Calculated properties

Crystal & Space group & System & Functional & Remark & Result \\
\hline
pristine Ru(0001) & - & C atom (bonded to 3 H and N, and to Ru of the surface; one of 2 alike) of intact adsorbed Ta(NMe2)5, 0.99 nm⁻² coverage & RPBE ΔSCF on r2SCAN+rVV10 geometries & not checked against measurements; at best metastable, as a reacted form is lower & ΔE$_B$(C 1s) relative to C bound to 3 H and N in PDMAT vapor, vacuum-referenced by adding the adsorbate-free surface's work function -0.54 eV \\
a-SiO$_2$ functionalized with OH at 4.1 groups/nm² & - & C atom (in a molecule with no bond to the surface; bonded to 2 H, C and Ga; one of 3 alike) of intact adsorbed GaEt3, 0.69 nm⁻² coverage & PBEsol ΔSCF on r2SCAN+rVV10 geometries & not checked against measurements; one small patch, and a learned potential made the glass; the surface is metastable, as it has a lower form & core-level C 1s binding-energy shift (relative to C bonded to 2 H, C and Ga in gaseous GaEt3) -1.33 eV \\
TiN(111) slab capped by a complete O plane in place of the next N plane, with one O–H bond per three capping O atoms & - & C atom (bonded to 3 H and In; one of 3 alike) of intact adsorbed InMe3, 1.08 nm⁻² coverage & RPBE ΔSCF on r2SCAN+rVV10 geometries & not checked against measurements; an idealized termination; the hole is probably overscreened in this small cell & ΔBE(C 1s) vs. C bonded to 3 H and In in InMe3(g) (adsorbate-free surface work function added) -1.85 eV \\
hydroxylated α-Al$_2$O$_3$(0001) termination with 15.3 μ-OH/nm² & - & C atom (in C10H14IrO4; bonded to H and 2 C; C-C 1.39 to 1.42 Å) of the adsorbed product of the step O-H* + Ir(acac)3 → O-Ir(acac)2* + Hacac, 0.73 nm⁻² coverage & r2SCAN ΔSCF on r2SCAN+rVV10 geometries & not checked against measurements; the product may have lower forms & core-level C 1s binding-energy shift (relative to C bonded to H and 2 C in gaseous Ir(acac)3) -1.23 eV; initial-state part of the C 1s shift (relative to C bonded to H and 2 C in gaseous Ir(acac)3) -0.56 eV; final-state (screening) part of the C 1s shift (relative to C bonded to H and 2 C in gaseous Ir(acac)3) -0.67 eV \\
clean (110) surface of RuAl & - & C atom (in C4H11NSi; bonded to 2 H, N and C; one of 2 alike) of reacted SiH3(NEt2) (split into C4H11NSi (on Al and Ru) and 2 × H (on Ru)), 1.00 nm⁻² coverage & PBEsol ΔSCF on r2SCAN+rVV10 geometries & not checked against measurements; other products may be lower & core-level C 1s binding-energy shift (relative to C bonded to 2 H, N and C in gaseous SiH3(NEt2), after adding the adsorbate-free surface's work function) -1.24 eV \\
cubic diamond (carbon) & - & Si$_{C}$-C$_{i}$, charge -2, atom: C with 3 C at 1.33 to 1.39 Å, part of the defect & HSE06 ΔSCF on r2SCAN geometries & such values missed their lab check & E$_B$(C 1s) − E$_B$(C 1s, perfect crystal) -7.60 eV \\
monoclinic hafnium dioxide & - & C$_{O}$-V$_{O}$, charge -2, on the O site with 4 Hf at 2.14 to 2.25 Å, atom: C with 4 Hf at 2.08 to 2.15 Å and 1 O at 2.63 Å, part of the defect & r2SCAN ΔSCF & such values missed their lab check; less sure, as charge may have moved towards the hole & C 1s core-level binding energy shift relative to interstitial C in charge state +4 -12.33 eV; final-state contribution to the C 1s core-level shift relative to interstitial C in charge state +4 -1.58 eV \\
bare (010) surface of NiSi (space group Pnma, b < a and b < c) & - & C atom (bonded to 3 H and Si; one of 3 alike) of intact adsorbed SiMe3(NMe2), 0.89 nm⁻² coverage & PBEsol ΔSCF on r2SCAN+rVV10 geometries & not checked against measurements; the thin slab distorts; the surface is metastable, as it has a lower form & shift in carbon 1s binding energy, after adding the work function of the surface without adsorbate, from that of C bonded to 3 H and one Si in N,N-dimethyltrimethylsilylamine vapour -0.48 eV \\
SiO2 on the polar faces of 4H-SiC (model 3) & - & C atom (bonded to 1 F at 1.43 Å and 3 Si at 1.89 to 1.91 Å; bonded to the added F; 0.7 Å into the 4H-SiC from the interface at the C face (000-1) of 4H-SiC) at a C dangling bond (backed by three Si) with added F (charge 0; at the interface at the C face (000-1) of 4H-SiC) in a stack & HSE06 ΔSCF & atoms' shifts narrowly missed their lab check; one small model of the interface & C 1s core-level shift (CLS) referenced to the average binding energy inside the 4H-SiC with the defect absent 2.19 eV \\
pristine Ir(111) & - & C atom (bonded to 3 H and N; one of 6 alike) of intact adsorbed ZrCp(NMe2)3, 0.98 nm⁻² coverage & r2SCAN ΔSCF on r2SCAN+rVV10 geometries & not checked against measurements; at best metastable, as a reacted form is lower & C 1s CLS vs. C bonded to 3 H and N in gaseous tris(dimethylamido)cyclopentadienylzirconium(IV), aligned to the vacuum level by adding the adsorbate-free slab's work function -0.05 eV; initial-state part of the C 1s shift (relative to C bonded to 3 H and N in gaseous ZrCp(NMe2)3, after adding the adsorbate-free surface's work function) 2.38 eV; final-state (screening) part of the C 1s shift (relative to C bonded to 3 H and N in gaseous ZrCp(NMe2)3, after adding the adsorbate-free surface's work function) -2.43 eV \\
Si(100)-(2×1), with one H on each dimer atom & - & C atom (in C5H5Co; bonded to H, 2 C and Co; one of 5 alike) of the adsorbed product of the step Si-H* + CoCp2 → Si-Co(C5H5)* + CpH, coverage 0.85 per nm² & HSE06 ΔSCF on r2SCAN+rVV10 geometries & not checked against measurements; the product may have lower forms; less sure, as electrons probably drifted into a level that the hole pulls down & shift in C 1s core ionisation energy relative to carbon attached to 4 H in CH$_4$ gas -1.47 eV \\
4H-carborundum & P6$_3$mc & 4H polytype, atom: C with 4 Si at 1.88 to 1.90 Å & r2SCAN ΔSCF & such values missed their lab check & ΔE$_B$(C 1s) relative to the perfect-crystal C site average -0.03 eV \\
clean C54-TiSi$_2$(001) & - & C atom (bonded to H and 2 C; one of 2 alike) of intact adsorbed MgCp2, 0.64 nm⁻² coverage & PBEsol ΔSCF on r2SCAN+rVV10 geometries & not checked against measurements; the thin slab distorts; the surface is metastable, as it has a lower form; partly dissociated, with a bond stretched by over 18% & core-level C 1s binding-energy shift (relative to C bonded to H, 2 C and Mg in gaseous MgCp2, after adding the adsorbate-free surface's work function) -1.92 eV \\
pristine Rh(111) & - & C atom (in C4H9S; bonded to 2 H and 2 C; one of 2 alike) of reacted BuSH (split into C4H9S (on Rh) and H (on Rh)), 1.01 nm⁻² coverage & r2SCAN ΔSCF on r2SCAN+rVV10 geometries & not checked against measurements; other products may be lower & core-level C 1s binding-energy shift (relative to C bonded to 2 H and 2 C in gaseous BuSH, 1.52 and 1.53 Å from its heavy neighbours, after adding the adsorbate-free surface's work function) -1.16 eV; initial-state part of the C 1s shift (relative to C bonded to 2 H and 2 C in gaseous BuSH, 1.52 and 1.53 Å from its heavy neighbours, after adding the adsorbate-free surface's work function) 0.97 eV; final-state (screening) part of the C 1s shift (relative to C bonded to 2 H and 2 C in gaseous BuSH, 1.52 and 1.53 Å from its heavy neighbours, after adding the adsorbate-free surface's work function) -2.13 eV \\
pristine W(110) & - & C atom (bonded to H, 2 C and Ru, and to W of the surface) of intact adsorbed RuCp2, 0.88 nm⁻² coverage & RPBE ΔSCF on r2SCAN+rVV10 geometries & not checked against measurements; partly dissociated, with a bond stretched by over 18% & vacuum-referenced C 1s binding-energy shift (work function of the adsorbate-free surface added) vs. C bonded to H, 2 C and Ru in gas-phase bis(cyclopentadienyl)ruthenium -0.72 eV \\
bare CoSi2(111), ending in a Si-Co-Si trilayer & - & C atom (in CF2; bonded to 2 F, and to Si and Co of the surface) of reacted CF3 (split into CF2 (on Co and Si) and F (on Si)), coverage 0.91 per nm² & r2SCAN ΔSCF on r2SCAN+rVV10 geometries & not checked against measurements; other products may be lower & work-function-corrected C 1s binding energy shift vs. C with 4 bonded H neighbours in CH$_4$ vapour (Φ of the adsorbate-free surface added) 0.99 eV; initial-state component of the C 1s XPS chemical shift with respect to C coordinated by 4 H in gaseous CH$_4$, after addition of the adsorbate-free substrate's work function 5.86 eV; screening contribution to the C 1s binding energy shift with respect to C bound to 4 H in gaseous CH$_4$, with the work function of the adsorbate-free surface added -4.87 eV \\
Si$_3$N$_4$(0001) (β phase, NH$_2$: 6.0 nm⁻², NH: 6.0 nm⁻²) & - & C atom (bonded to 2 H, C and Ga; one of 3 alike) of intact adsorbed GaEt3, 0.67 nm⁻² coverage & HSE06 ΔSCF on r2SCAN+rVV10 geometries & not checked against measurements & core-level C 1s binding-energy shift (relative to C bonded to 2 H, C and Ga in gaseous GaEt3) -2.20 eV \\
bare Mo(110) & - & C atom (bonded to 3 H and C; C-C 1.51 Å) of intact adsorbed acetone, coverage 0.89 per nm² & PBEsol ΔSCF on r2SCAN+rVV10 geometries & not checked against measurements & core-level C 1s binding-energy shift (relative to C bonded to 3 H and C in gaseous acetone, after adding the adsorbate-free surface's work function) -1.85 eV \\
hydroxylated hexagonal La$_2$O$_3$(0001) with a surface OH concentration of 10.0 × 10¹⁴ cm⁻² & - & C atom (in C9H17N2Zr; bonded to H, 2 C and Zr; one of 5 alike) of the adsorbed product of the step O-H* + ZrCp(NMe2)3 → O-Zr(C5H5)(NMe2)2* + HNMe2, 0.83 nm⁻² coverage & HSE06 ΔSCF on r2SCAN+rVV10 geometries & not checked against measurements; one of several forms of this termination; the surface is metastable, as it has a lower form; the product may have lower forms; a little less sure, as it converged slowly & core-level C 1s binding-energy shift (relative to C bonded to H, 2 C and Zr in gaseous ZrCp(NMe2)3) -1.42 eV \\
clean m-ZrO$_2$(-111) & - & C atom (in C3H9Si; bonded to 3 H and Si; one of 3 alike) of reacted SiMe3Cl (split into C3H9Si (on O) and Cl (on Zr)), 0.75 nm⁻² coverage & r2SCAN ΔSCF on r2SCAN+rVV10 geometries & not checked against measurements; other products may be lower & C 1s binding energy minus that of C bonded to 3 H and one Si in Si(CH3)3Cl gas -0.77 eV; initial-state part of the C 1s shift (relative to C bonded to 3 H and Si in gaseous SiMe3Cl) 0.28 eV; final-state (screening) part of the C 1s shift (relative to C bonded to 3 H and Si in gaseous SiMe3Cl) -1.05 eV \\
pristine Co(0001) & - & C atom (in C7H10Pt; bonded to 3 C and Pt) of reacted Pt(MeCp)Me3 (split into C7H10Pt (on Co) and 2 × CH3 (on Co)), 1.19 nm⁻² coverage & r2SCAN ΔSCF on r2SCAN+rVV10 geometries & not checked against measurements; other products may be lower & core-level C 1s binding-energy shift (relative to C bonded to 3 C and Pt in gaseous Pt(MeCp)Me3, after adding the adsorbate-free surface's work function) -1.30 eV; initial-state part of the C 1s shift (relative to C bonded to 3 C and Pt in gaseous Pt(MeCp)Me3, after adding the adsorbate-free surface's work function) 1.03 eV; final-state (screening) part of the C 1s shift (relative to C bonded to 3 C and Pt in gaseous Pt(MeCp)Me3, after adding the adsorbate-free surface's work function) -2.33 eV \\
Si$_{0.5}$Ge$_{0.5}$(100) with OH and H coadsorbed at the Si and Ge sites, respectively, of every dimer, on alternate sides of the row & - & C atom (in C2H4O2; bonded to 2 O and C, and to Ge of the surface) of reacted acetic acid (inserted into a surface Ge-Si bond), 0.82 nm⁻² coverage & PBEsol ΔSCF on r2SCAN+rVV10 geometries & not checked against measurements; one random arrangement of the alloy; other products may be lower & C 1s core-electron binding energy shift (ΔCEBE) relative to C bound to 2 O and C in an isolated AcOH molecule -3.37 eV \\
clean (110) surface of NiAl & - & C atom (bonded to H, 2 C and Co; one of 5 alike) of intact adsorbed CoCp(CO)2, 1.08 nm⁻² coverage & RPBE ΔSCF on r2SCAN+rVV10 geometries & not checked against measurements & core-level C 1s binding-energy shift (relative to C bonded to H, 2 C and Co in gaseous CoCp(CO)2, after adding the adsorbate-free surface's work function) -1.80 eV \\